compound  symmetry  method  bulk modulus [GPa]
Rb3CuAu2S3  P21/m  r2SCAN+rVV10  15